1. Pt2Mo2Se5Te3 (P3m1): PBE+D3(BJ) N(E) within ~0.4 eV of EF 0.418 states/eV per atom
2. GeSe8SiSn2 (Imm2): PBE N(E) within ~0.4 eV of EF 0.441 states/eV per atom